Relaxed structures from a DFT study of interstitial H near the interface of Al2O3 on 4H-SiC(0001)

They can include metastable forms and reference structures, such as a clean host or a free molecule. Learned potentials proposed many of the starting structures, and made any amorphous part.

A periodic cell (Al50C75H5O81Si75, charge +1), relaxed in r2SCAN:
286
Lattice="11.0974 0 0 -0.4268 11.0892 0 0.2194 0.2714 24.2736" pbc="T T T"
C 8.172 0.775 0.126
C 7.307 3.722 0.213
C 4.287 4.419 0.173
C 6.489 6.633 0.221
C 0.431 8.178 0.208
C 5.582 9.608 0.181
C 0.049 0.068 0.3
C 5.171 1.494 0.312
C 10.323 3.03 0.259
C 3.434 7.496 0.276
C 8.669 8.887 0.271
C 2.574 10.452 0.267
C 2.216 2.321 0.378
C 1.334 5.243 0.394
C 9.461 5.953 0.393
Si 6.476 0.241 0.811
Si 8.559 2.482 0.827
Si 4.74 6.171 0.77
Si 6.884 8.381 0.799
Si 0.493 1.784 0.933
Si 5.599 3.245 0.85
Si 7.718 5.42 0.91
Si 1.719 7.016 0.896
Si 3.919 9.19 0.898
Si 0.869 9.872 0.884
Si 8.993 10.66 0.868
Si 3.489 1.046 0.977
Si 2.654 4.034 1.009
Si 10.74 4.739 1.024
Si 9.915 7.686 1.002
C 6.466 0.277 2.728
C 8.596 2.502 2.734
C 4.734 6.207 2.706
C 6.902 8.419 2.715
C 3.469 1.036 2.822
C 0.492 1.784 2.798
C 5.599 3.249 2.752
C 2.619 4.008 2.85
C 10.713 4.716 2.849
C 7.731 5.452 2.787
C 1.751 6.957 2.789
C 9.878 7.682 2.845
C 3.885 9.187 2.773
C 0.909 9.906 2.775
C 9.018 10.647 2.761
Si 1.76 0.533 3.432
Si 9.864 1.279 3.409
Si 6.884 2.007 3.378
Si 3.911 2.767 3.442
Si 8.992 4.217 3.434
Si 6.014 4.977 3.394
Si 3.048 5.744 3.425
Si 8.154 7.186 3.414
Si 5.181 7.931 3.364
Si 2.186 8.679 3.424
Si 10.297 9.422 3.427
Si 7.311 10.142 3.386
Si 4.341 10.891 3.418
Si 0.914 3.495 3.465
Si 0.061 6.461 3.463
C 1.76 0.539 5.312
C 9.869 1.285 5.3
C 6.881 2.014 5.28
C 3.901 2.761 5.32
C 0.909 3.497 5.334
C 9.009 4.23 5.315
C 6.02 4.981 5.289
C 3.045 5.727 5.312
C 0.056 6.452 5.334
C 8.156 7.194 5.301
C 5.175 7.933 5.272
C 2.188 8.674 5.311
C 10.298 9.421 5.309
C 7.309 10.146 5.283
C 4.326 10.891 5.302
Si 6.459 0.288 5.923
Si 3.471 1.032 5.936
Si 0.48 1.768 5.944
Si 8.58 2.507 5.935
Si 5.612 3.255 5.928
Si 2.622 3.997 5.945
Si 7.728 5.471 5.931
Si 4.752 6.216 5.933
Si 9.865 7.693 5.936
Si 6.876 8.426 5.927
Si 3.899 9.164 5.932
Si 0.909 9.902 5.943
Si 9.011 10.647 5.929
Si 10.719 4.726 5.954
Si 1.765 6.95 5.952
C 6.449 0.287 7.806
C 3.468 1.035 7.815
C 0.484 1.768 7.823
C 8.575 2.51 7.819
C 5.614 3.26 7.812
C 2.62 3.993 7.826
C 10.72 4.726 7.83
C 7.739 5.477 7.81
C 4.752 6.215 7.819
C 1.762 6.942 7.832
C 9.868 7.697 7.809
C 6.874 8.427 7.813
C 3.893 9.166 7.824
C 0.912 9.896 7.822
C 9.01 10.651 7.809
Si 8.143 0.781 8.447
Si 5.18 1.532 8.435
Si 10.287 2.993 8.445
Si 4.331 4.488 8.449
Si 8.58 8.924 8.448
Si 10.726 11.125 8.444
Si 2.196 2.267 8.455
Si 7.315 3.769 8.463
Si 1.334 5.215 8.465
Si 9.442 5.978 8.453
Si 6.463 6.7 8.465
Si 3.469 7.442 8.463
Si 0.477 8.169 8.46
Si 5.6 9.654 8.469
Si 2.614 10.404 8.461
C 8.121 0.777 10.342
C 5.178 1.545 10.305
C 10.274 2.981 10.324
C 4.33 4.482 10.343
C 9.46 5.995 10.323
C 8.575 8.932 10.324
C 10.729 11.112 10.326
C 2.2 2.273 10.364
C 7.324 3.791 10.377
C 1.333 5.199 10.367
C 6.469 6.696 10.351
C 3.458 7.436 10.361
C 0.485 8.158 10.353
C 5.587 9.649 10.374
C 2.612 10.417 10.365
Si 0.477 1.757 10.913
Si 8.557 2.498 10.905
Si 5.623 3.261 10.931
Si 10.696 4.721 10.948
Si 8.998 10.652 10.917
Si 6.407 0.289 10.989
Si 3.49 1.06 10.968
Si 2.626 3.997 10.954
Si 7.79 5.534 11.043
Si 4.766 6.212 10.958
Si 1.753 6.913 10.972
Si 9.86 7.717 10.969
Si 6.875 8.417 11.006
Si 3.878 9.158 10.968
Si 0.908 9.878 10.959
H 0.504 1.712 12.389
H 4.731 6.184 12.45
O 10.597 4.662 12.532
O 6.181 0.346 12.62
O 3.631 1.15 12.647
O 8.438 2.447 12.569
O 5.609 3.192 12.605
O 2.773 4.013 12.635
O 1.831 6.865 12.637
O 9.75 7.896 12.623
O 6.911 8.281 12.605
O 3.75 9.25 12.622
O 0.885 9.687 12.607
O 9.076 10.739 12.551
O 8.016 5.691 12.676
Al 4.25 10.826 13.482
Al 4.012 2.907 13.568
Al 8.121 7.432 13.56
Al 9.35 4.123 13.652
Al 2.008 8.486 13.676
Al 10.17 9.446 13.689
Al 9.565 1.06 13.756
Al 6.904 2.369 13.758
Al 2.549 5.432 13.924
O 10.32 2.637 14.153
O 10.487 11.136 14.414
O 7.958 1.041 14.61
O 7.733 3.777 14.598
O 8.698 8.929 14.614
O 2.711 10.148 14.609
O 5.131 1.957 14.653
O 3.93 4.404 14.731
O 2.873 7.095 14.729
O 0.467 8.753 14.777
O 2.037 1.699 14.896
Al 1.102 11.073 14.864
O 1.263 4.568 14.962
O 9.755 5.262 15.032
Al 0.704 2.821 15.063
O 5.153 10.458 15.133
O 7.614 6.84 15.238
Al 7.94 5.155 15.712
Al 6.672 11.198 15.776
Al 0.127 5.516 15.96
Al 3.823 9.623 16.062
Al 8.133 8.414 16.205
Al 4.716 1.397 16.263
Al 4.435 4.408 16.415
Al 2.843 7.173 16.483
O 0.976 6.898 16.641
Al 0.374 8.626 16.597
O 0.588 10.673 16.611
O 10.959 2.407 16.654
O 6.222 4.401 16.762
O 4.535 8.013 16.803
O 6.38 1.389 16.901
O 2.318 8.888 16.875
O 7.371 10.046 16.903
O 3.475 11.119 17.039
O 4.03 2.796 17.154
O 9.692 8.452 17.151
O 8.885 5.087 17.301
O 3.251 5.548 17.268
Al 0.244 0.944 17.538
O 0.326 4.725 17.623
Al 6.843 2.957 17.673
O 7.29 7.494 17.699
Al 10.024 3.591 17.752
Al 1.922 10.457 17.86
O 8.521 2.63 18.066
Al 5.626 7.801 18.177
Al 8.663 6.536 18.293
O 1.839 1.108 18.367
Al 1.857 5.184 18.377
Al 3.245 2.146 18.599
O 0.572 9.077 18.613
O 9.681 11.256 18.562
Al 7.101 10.338 18.679
O 5.529 9.497 18.886
Al 9.895 9.121 18.961
O 2.337 3.589 19.228
O 10.58 2.703 19.292
O 6.159 3.458 19.348
Al 9.143 1.494 19.399
O 9.815 7.282 19.417
O 2.656 10.026 19.396
O 4.576 1.196 19.48
O 5.369 6.474 19.474
O 7.351 0.836 19.559
O 8.195 9.356 19.614
O 8.098 5.559 19.697
O 1.702 6.461 19.66
Al 4.287 10.479 19.674
Al 1.791 8.407 19.793
Al 6.456 5.117 19.9
Al 0.956 2.922 20.176
Al 5.922 2.037 20.431
O 3.408 8.121 20.566
Al 9.303 6.329 20.837
O 1.484 1.414 21.047
Al 4.484 6.908 21.014
O 10.228 9.712 20.987
O 9.589 1.168 21.204
O 0.684 4.313 21.207
Al 1.715 5.809 21.36
Al 8.511 9.227 21.405
O 4.497 10.322 21.44
Al 11.13 0.303 21.494
O 1.359 8.885 21.522
O 4.424 2.545 21.604
O 3.517 5.451 21.553
O 8.24 7.443 21.692
O 7.183 2.345 21.797
O 6.421 5.162 21.755
O 10.885 6.693 21.819
O 5.726 7.896 21.856
O 9.141 4.757 21.99
Al 3.01 9.293 22.021
O 7.257 10.377 21.976
Al 2.97 1.441 22.115
Al 8.239 0.956 22.384
Al 7.605 3.959 22.515
Al -0.041 8.498 22.543
Al 5.742 9.61 22.489
Al 3.978 4.042 22.616
Al 10.792 4.959 22.589
Al 6.869 6.793 22.566
O 2.703 10.933 23.006
O 3.519 8.024 23.122
O 9.357 9.131 23.129
O 0.362 0.395 23.15
O 2.611 2.817 23.18
O 1.359 5.383 23.214
H 5.367 1.754 23.492
H 10.6 3.044 23.452
H 9.575 6.412 23.597

A periodic cell (Al50C75H5O81Si75, charge +1), relaxed in r2SCAN:
286
Lattice="11.0974 0 0 -0.4268 11.0892 0 0.2194 0.2714 24.2736" pbc="T T T"
C 8.2 0.81 0.108
C 10.362 3.097 0.19
C 7.341 3.775 0.188
C 4.313 4.489 0.185
C 6.492 6.7 0.2
C 0.452 8.236 0.182
C 5.591 9.669 0.215
C 5.202 1.561 0.33
C 3.463 7.595 0.344
C 8.691 8.955 0.263
C 2.621 10.549 0.337
C 0.057 0.164 0.358
C 2.252 2.389 0.385
C 1.315 5.29 0.369
C 9.478 6.011 0.405
Si 6.5 0.297 0.816
Si 8.622 2.546 0.779
Si 4.762 6.24 0.783
Si 6.898 8.443 0.793
Si 0.511 1.913 0.943
Si 5.637 3.313 0.85
Si 7.743 5.485 0.882
Si 1.724 7.064 0.872
Si 0.9 9.936 0.855
Si 8.992 10.71 0.897
Si 3.524 1.133 1.019
Si 2.667 4.111 1
Si 10.731 4.781 1.042
Si 9.93 7.731 0.981
Si 3.947 9.274 0.975
C 6.487 0.337 2.735
C 8.62 2.556 2.712
C 4.753 6.269 2.715
C 6.921 8.473 2.715
C 0.512 1.853 2.804
C 5.624 3.311 2.753
C 2.635 4.074 2.846
C 7.747 5.508 2.771
C 1.769 7.015 2.774
C 9.896 7.742 2.832
C 3.908 9.261 2.827
C 0.92 9.973 2.754
C 9.032 10.703 2.774
C 3.493 1.113 2.852
C 10.734 4.777 2.87
Si 1.777 0.599 3.43
Si 9.881 1.342 3.406
Si 6.91 2.067 3.371
Si 3.932 2.84 3.448
Si 9.01 4.272 3.425
Si 6.036 5.037 3.392
Si 3.064 5.805 3.423
Si 8.174 7.238 3.406
Si 5.202 7.989 3.377
Si 2.199 8.738 3.42
Si 10.312 9.475 3.421
Si 7.324 10.195 3.392
Si 4.364 10.962 3.442
Si 0.932 3.562 3.474
Si 0.077 6.517 3.458
C 1.774 0.587 5.311
C 9.883 1.334 5.298
C 6.899 2.064 5.277
C 3.917 2.818 5.325
C 0.928 3.546 5.341
C 9.021 4.277 5.311
C 6.037 5.031 5.288
C 3.058 5.78 5.312
C 0.072 6.504 5.331
C 8.173 7.241 5.297
C 5.192 7.982 5.28
C 2.198 8.725 5.309
C 10.314 9.469 5.304
C 7.322 10.193 5.287
C 4.343 10.947 5.318
Si 6.477 0.339 5.925
Si 3.485 1.085 5.936
Si 0.494 1.816 5.942
Si 8.594 2.556 5.932
Si 5.63 3.305 5.927
Si 2.636 4.05 5.948
Si 10.732 4.775 5.948
Si 7.744 5.517 5.928
Si 4.766 6.263 5.932
Si 9.88 7.739 5.931
Si 6.893 8.471 5.927
Si 3.913 9.214 5.93
Si 0.921 9.951 5.94
Si 9.026 10.694 5.924
Si 1.777 6.999 5.95
C 6.464 0.327 7.806
C 3.479 1.075 7.813
C 0.495 1.805 7.821
C 8.588 2.548 7.818
C 5.628 3.299 7.812
C 2.631 4.033 7.829
C 10.73 4.765 7.826
C 7.75 5.515 7.809
C 4.763 6.253 7.818
C 1.773 6.98 7.832
C 9.878 7.734 7.806
C 6.886 8.465 7.811
C 3.905 9.204 7.822
C 0.922 9.935 7.819
C 9.023 10.688 7.807
Si 8.158 0.817 8.443
Si 5.192 1.568 8.429
Si 2.205 2.304 8.45
Si 10.299 3.03 8.44
Si 4.343 4.525 8.447
Si 8.591 8.958 8.442
Si 10.738 11.162 8.442
Si 7.328 3.804 8.462
Si 1.34 5.251 8.463
Si 9.453 6.012 8.451
Si 6.472 6.737 8.46
Si 3.48 7.478 8.46
Si 0.486 8.208 8.455
Si 5.613 9.692 8.464
Si 2.625 10.44 8.454
C 8.134 0.801 10.338
C 5.187 1.571 10.3
C 10.284 3.006 10.318
C 4.339 4.509 10.342
C 9.465 6.017 10.323
C 6.473 6.724 10.344
C 0.489 8.189 10.347
C 8.582 8.955 10.318
C 10.738 11.139 10.326
C 2.208 2.297 10.355
C 7.333 3.812 10.379
C 1.333 5.223 10.367
C 3.466 7.465 10.356
C 5.6 9.681 10.373
C 2.621 10.442 10.356
Si 0.485 1.784 10.91
Si 8.572 2.519 10.899
Si 5.63 3.284 10.928
Si 2.633 4.019 10.94
Si 9.008 10.669 10.907
Si 6.42 0.321 10.981
Si 3.496 1.079 10.951
Si 10.695 4.74 10.957
Si 7.789 5.557 11.035
Si 4.772 6.241 10.956
Si 1.756 6.94 10.956
Si 9.864 7.737 10.958
Si 6.882 8.441 11.003
Si 3.892 9.187 10.958
Si 0.919 9.906 10.958
H 0.512 1.74 12.387
H 4.738 6.211 12.447
O 10.568 4.641 12.54
O 9.076 10.723 12.545
O 6.207 0.403 12.626
O 3.631 1.152 12.633
O 8.461 2.437 12.566
O 5.612 3.182 12.6
O 2.776 4.002 12.62
O 1.814 6.88 12.614
O 9.742 7.892 12.612
O 6.909 8.299 12.602
O 3.785 9.278 12.61
O 0.91 9.716 12.607
O 7.983 5.707 12.667
Al 4.025 2.869 13.542
Al 4.259 10.847 13.481
Al 8.093 7.399 13.55
Al 6.892 2.288 13.72
Al 9.344 4.039 13.658
Al 2.004 8.454 13.651
Al 10.125 9.413 13.679
Al 9.564 1.014 13.768
Al 2.544 5.358 13.923
O 10.322 2.579 14.182
O 10.451 11.075 14.444
O 7.96 0.987 14.61
O 5.113 1.877 14.632
O 7.71 3.711 14.576
O 8.672 8.875 14.616
O 2.716 10.081 14.611
O 3.924 4.322 14.716
O 2.872 7.017 14.696
O 0.453 8.72 14.727
Al 1.079 10.966 14.843
O 2.023 1.586 14.909
O 1.256 4.476 14.955
O 9.723 5.176 15.049
Al 0.712 2.719 15.088
O 7.606 6.774 15.235
O 5.136 10.444 15.15
Al 7.915 5.076 15.703
Al 6.689 11.139 15.781
Al 0.106 5.419 15.939
Al 3.812 9.533 16.043
Al 4.727 1.269 16.241
Al 8.126 8.329 16.21
Al 4.427 4.281 16.393
Al 2.818 7.066 16.443
Al 0.329 8.544 16.526
O 0.934 6.819 16.574
O 0.592 10.553 16.604
O 10.989 2.278 16.689
O 6.201 4.307 16.746
O 4.511 7.936 16.784
O 2.278 8.769 16.815
O 6.383 1.319 16.911
O 7.345 9.959 16.897
O 4.006 2.662 17.126
O 9.684 8.424 17.129
O 3.483 11.002 17.082
O 3.236 5.429 17.202
O 8.817 4.943 17.326
Al 0.25 0.794 17.55
O 0.302 4.619 17.585
Al 6.86 2.898 17.682
O 7.256 7.373 17.696
Al 10.021 3.467 17.763
Al 1.923 10.274 17.856
O 8.526 2.508 18.097
Al 5.604 7.739 18.158
Al 1.871 5 18.305
Al 8.564 6.361 18.343
O 1.848 0.882 18.442
Al 3.231 1.986 18.566
O 0.54 8.995 18.636
O 9.662 11.147 18.559
Al 7.082 10.276 18.667
O 5.521 9.422 18.872
Al 9.839 8.984 18.966
O 2.328 3.435 19.155
O 10.589 2.611 19.326
O 6.125 3.421 19.338
O 2.801 9.574 19.265
Al 9.176 1.378 19.441
O 9.782 7.131 19.354
O 4.541 1.099 19.531
O 1.754 6.312 19.499
O 5.194 6.482 19.504
O 7.338 0.76 19.583
Al 1.742 8.134 19.601
O 8.115 9.231 19.581
Al 4.273 10.395 19.634
O 7.998 5.515 19.787
Al 6.34 5.097 19.948
Al 0.981 2.85 20.182
Al 5.952 2 20.431
Al 9.395 6.293 20.896
O 10.126 9.509 20.875
Al 4.254 6.936 21.041
O 1.56 1.392 21.088
O 2.696 7.847 21.11
O 9.68 0.936 21.211
O 0.732 4.262 21.185
Al 1.595 5.923 21.398
Al 8.419 9.17 21.382
O 4.341 10.13 21.378
Al -0.161 11.084 21.41
O 4.499 2.577 21.61
O 3.454 5.431 21.585
O -0.003 6.957 21.608
O 8.253 7.387 21.738
O 7.277 2.308 21.756
O 6.4 5.087 21.793
O 5.619 7.802 21.792
O 1.117 9.793 21.842
O 9.281 4.734 21.988
O 7.123 10.283 21.971
Al 3.058 1.534 22.129
Al 2.812 9.465 22.17
Al 8.248 0.843 22.354
Al 7.688 3.942 22.486
Al 6.816 6.754 22.539
Al -0.073 8.555 22.507
Al 4.043 4.097 22.628
Al 5.564 9.501 22.551
Al 10.893 4.317 22.722
H 10.77 1.52 23.091
O 9.36 9.249 23.104
O 2.881 11.13 23.11
O 11.271 0.684 23.155
O 2.647 2.9 23.182
O 1.236 5.392 23.207
O 3.709 8.397 23.25
H 5.388 1.812 23.511
H 9.728 6.336 23.589

A periodic cell (Al50C75H5O81Si75, charge +1), relaxed in r2SCAN:
286
Lattice="11.0974 0 0 -0.4268 11.0892 0 0.2194 0.2714 24.2736" pbc="T T T"
C 8.171 0.802 0.146
C 0.051 0.122 0.249
C 10.337 3.094 0.214
C 7.325 3.759 0.206
C 4.299 4.46 0.19
C 6.49 6.671 0.212
C 8.709 8.921 0.245
C 5.588 9.64 0.185
C 5.181 1.531 0.331
C 0.461 8.188 0.271
C 2.607 10.498 0.321
C 2.231 2.352 0.38
C 1.307 5.25 0.383
C 9.469 5.991 0.426
C 3.445 7.538 0.353
Si 6.482 0.274 0.832
Si 8.613 2.535 0.795
Si 4.755 6.206 0.793
Si 6.904 8.412 0.783
Si 0.472 1.855 0.879
Si 5.621 3.285 0.855
Si 7.735 5.462 0.902
Si 1.729 7.012 0.926
Si 3.938 9.228 0.948
Si 0.877 9.922 0.871
Si 9.012 10.694 0.855
Si 3.501 1.093 1.011
Si 2.652 4.068 1.008
Si 9.918 7.702 1.022
Si 10.717 4.751 1.058
C 6.473 0.307 2.74
C 8.609 2.533 2.724
C 4.748 6.237 2.723
C 6.917 8.449 2.709
C 3.482 1.077 2.845
C 0.501 1.817 2.773
C 5.614 3.282 2.757
C 7.74 5.483 2.787
C 1.761 6.976 2.809
C 3.902 9.226 2.808
C 0.914 9.945 2.766
C 9.029 10.674 2.752
C 2.627 4.041 2.852
C 10.726 4.753 2.885
C 9.885 7.714 2.86
Si 1.762 0.574 3.425
Si 9.878 1.313 3.394
Si 6.902 2.04 3.375
Si 3.922 2.806 3.448
Si 9.004 4.245 3.436
Si 6.029 5.007 3.401
Si 3.06 5.769 3.437
Si 8.163 7.213 3.418
Si 5.196 7.961 3.374
Si 2.192 8.71 3.424
Si 10.305 9.454 3.426
Si 7.324 10.171 3.384
Si 4.351 10.929 3.438
Si 0.92 3.523 3.466
Si 0.067 6.486 3.48
C 1.766 0.566 5.31
C 9.878 1.31 5.293
C 6.892 2.04 5.28
C 3.911 2.791 5.326
C 0.92 3.519 5.338
C 9.014 4.255 5.32
C 6.03 5.006 5.295
C 3.055 5.752 5.323
C 0.064 6.48 5.348
C 8.164 7.219 5.306
C 5.187 7.959 5.28
C 2.194 8.701 5.313
C 10.307 9.448 5.31
C 7.318 10.17 5.283
C 4.335 10.92 5.316
Si 6.47 0.315 5.924
Si 3.477 1.06 5.936
Si 0.487 1.793 5.942
Si 8.589 2.531 5.932
Si 5.623 3.28 5.929
Si 2.629 4.022 5.949
Si 7.737 5.495 5.934
Si 4.762 6.24 5.936
Si 9.873 7.719 5.938
Si 6.886 8.451 5.929
Si 3.907 9.19 5.933
Si 0.916 9.93 5.942
Si 9.02 10.674 5.925
Si 10.727 4.749 5.954
Si 1.772 6.976 5.956
C 6.458 0.307 7.807
C 3.474 1.056 7.816
C 0.49 1.787 7.823
C 8.584 2.529 7.819
C 5.623 3.28 7.814
C 2.626 4.013 7.83
C 10.727 4.745 7.832
C 7.746 5.498 7.813
C 4.76 6.236 7.822
C 1.769 6.963 7.837
C 9.874 7.718 7.813
C 6.881 8.448 7.815
C 3.9 9.186 7.825
C 0.919 9.918 7.823
C 9.017 10.671 7.809
Si 8.151 0.8 8.446
Si 5.187 1.55 8.432
Si 10.294 3.011 8.444
Si 4.339 4.507 8.447
Si 8.586 8.943 8.447
Si 10.732 11.145 8.443
Si 2.201 2.285 8.452
Si 7.325 3.787 8.46
Si 1.339 5.234 8.464
Si 9.45 5.997 8.453
Si 6.47 6.72 8.465
Si 3.476 7.46 8.463
Si 0.483 8.191 8.459
Si 5.607 9.674 8.468
Si 2.621 10.424 8.459
C 8.127 0.79 10.343
C 5.185 1.559 10.304
C 10.28 2.994 10.325
C 4.337 4.497 10.34
C 9.465 6.008 10.324
C 8.579 8.945 10.323
C 10.734 11.127 10.326
C 2.205 2.286 10.361
C 7.333 3.803 10.375
C 1.335 5.212 10.366
C 6.473 6.71 10.351
C 3.463 7.45 10.361
C 0.489 8.176 10.353
C 5.593 9.664 10.375
C 2.619 10.432 10.364
Si 0.482 1.771 10.912
Si 8.564 2.51 10.902
Si 5.632 3.275 10.921
Si 2.631 4.009 10.942
Si 9.004 10.662 10.91
Si 6.412 0.303 10.987
Si 3.495 1.073 10.961
Si 10.698 4.733 10.951
Si 7.793 5.545 11.038
Si 4.771 6.226 10.957
Si 1.756 6.926 10.962
Si 9.863 7.729 10.963
Si 6.879 8.429 11.006
Si 3.884 9.171 10.963
Si 0.914 9.896 10.959
H 0.512 1.722 12.389
H 4.734 6.196 12.449
O 10.59 4.659 12.536
O 9.075 10.733 12.548
O 6.186 0.358 12.624
O 3.635 1.16 12.645
O 8.445 2.447 12.568
O 5.623 3.2 12.593
O 2.778 4.012 12.623
O 1.823 6.871 12.626
O 9.746 7.898 12.618
O 6.91 8.289 12.605
O 3.759 9.259 12.619
O 0.899 9.71 12.608
O 8.007 5.695 12.673
Al 4.038 2.911 13.542
Al 4.243 10.835 13.471
Al 9.348 4.094 13.65
Al 8.11 7.415 13.553
Al 6.902 2.35 13.748
Al 2.008 8.474 13.659
Al 10.139 9.436 13.68
Al 9.562 1.046 13.755
Al 2.545 5.407 13.911
O 10.322 2.616 14.155
O 10.458 11.11 14.433
O 7.961 1.02 14.609
O 5.148 1.961 14.637
O 7.731 3.755 14.596
O 8.683 8.903 14.616
O 2.712 10.117 14.614
O 3.933 4.383 14.709
O 2.871 7.066 14.709
O 0.458 8.749 14.748
Al 1.08 11.012 14.849
O 2.022 1.633 14.911
O 1.265 4.525 14.952
O 9.745 5.226 15.038
Al 0.71 2.773 15.062
O 7.61 6.809 15.233
O 5.116 10.51 15.166
Al 7.943 5.127 15.716
Al 6.691 11.175 15.781
Al 0.123 5.467 15.946
Al 3.803 9.59 16.066
Al 4.743 1.314 16.219
Al 8.125 8.362 16.206
Al 4.44 4.347 16.386
Al 2.826 7.122 16.457
O 0.949 6.865 16.598
Al 0.336 8.584 16.552
O 0.578 10.608 16.607
O 10.964 2.35 16.656
O 6.217 4.372 16.751
O 4.517 7.986 16.798
O 2.288 8.831 16.847
O 6.393 1.36 16.907
O 7.331 9.979 16.891
O 4.042 2.721 17.11
O 9.68 8.439 17.145
O 3.459 11.084 17.077
O 3.252 5.488 17.223
O 8.881 5.045 17.319
Al 0.217 0.867 17.518
O 0.339 4.661 17.597
Al 6.835 2.945 17.67
Al 10.038 3.544 17.749
O 7.27 7.412 17.698
Al 1.901 10.359 17.864
O 8.518 2.616 18.064
Al 5.617 7.765 18.167
Al 1.89 5.062 18.335
Al 8.633 6.467 18.343
O 1.813 0.994 18.41
Al 3.259 2.028 18.529
O 9.583 11.203 18.466
O 0.548 9.046 18.628
Al 7.091 10.285 18.669
O 5.513 9.452 18.882
Al 9.851 9.092 18.968
O 2.372 3.477 19.157
Al 9.115 1.442 19.325
O 10.611 2.598 19.291
O 6.151 3.46 19.344
O 2.74 9.767 19.316
O 9.819 7.225 19.407
O 4.565 1.151 19.51
O 5.272 6.492 19.514
O 7.353 0.79 19.551
O 1.711 6.347 19.564
O 8.119 9.242 19.594
Al 4.284 10.447 19.65
Al 1.747 8.237 19.674
O 8.082 5.538 19.764
Al 6.422 5.133 19.932
Al 1.042 2.775 20.121
Al 5.924 2.054 20.442
O 10.127 9.798 20.785
Al 9.418 6.298 20.9
O 2.968 7.949 20.925
O 1.653 1.308 21.045
Al 4.347 6.913 21.061
O 9.487 1.237 21.199
O 0.743 4.146 21.201
Al 1.589 5.806 21.386
Al 8.534 9.202 21.386
O 4.439 10.213 21.407
H 10.023 1.956 21.552
O 4.485 2.589 21.607
O 3.453 5.431 21.582
Al 0.155 10.944 21.561
O 0.024 6.902 21.651
O 8.287 7.406 21.727
O 7.18 2.34 21.816
O 6.44 5.143 21.778
O 5.673 7.856 21.827
O 1.204 9.484 21.766
O 9.29 4.706 21.991
O 7.246 10.336 21.975
Al 3.095 1.506 22.141
Al 2.94 9.378 22.143
Al 8.162 0.913 22.453
Al 7.668 3.971 22.513
Al 5.706 9.565 22.499
Al 4.008 4.086 22.639
Al 6.863 6.789 22.553
Al 10.897 4.255 22.747
Al 0.031 8.393 22.681
O 0.202 0.548 23.087
O 9.447 9.141 23.087
O 2.822 11.05 23.077
O 2.65 2.864 23.179
O 1.243 5.334 23.213
O 3.548 8.142 23.221
H 5.383 1.789 23.511
H 9.714 6.305 23.61
